{"compound": "K2AlInO4", "space_group": "P2/m", "method": "SevenNet-0 (machine-learned potential)", "bulk modulus [GPa]": 101}
{"compound": "Cu2MgGeSe4", "space_group": "I-42m", "method": "PBEsol", "bulk modulus [GPa]": 64}
{"compound": "HfThBr8", "space_group": "I-4m2", "method": "CAM-B3LYP+SOC", "bulk modulus [GPa]": 32}
{"compound": "InHf2Ti", "space_group": "P4/mmm", "method": "PET-MAD-S 1.6 (machine-learned potential)", "bulk modulus [GPa]": 94}
{"compound": "MgBe3Se3Te", "space_group": "Pmm2", "method": "PBEsol", "bulk modulus [GPa]": 65}
{"compound": "AgBSe2", "space_group": "Cc", "method": "PBEsol", "bulk modulus [GPa]": 26}
{"compound": "AlHfBi", "space_group": "P4/nmm", "method": "PET-OMat-S (machine-learned potential)", "bulk modulus [GPa]": 68}
{"compound": "RbKCdTe2", "space_group": "I-4m2", "method": "PBEsol", "bulk modulus [GPa]": 16}
{"compound": "MnAu2Ga", "space_group": "Fm-3m", "method": "HSE06", "bulk modulus [GPa]": 108}
{"compound": "CsGeH3", "space_group": "R3m", "method": "PBEsol", "bulk modulus [GPa]": 12}
{"compound": "Ba2CuAuO4", "space_group": "C2/m", "method": "HSE06", "bulk modulus [GPa]": 80}
{"compound": "ZnHg6Te7", "space_group": "R3m", "method": "PBEsol", "bulk modulus [GPa]": 43}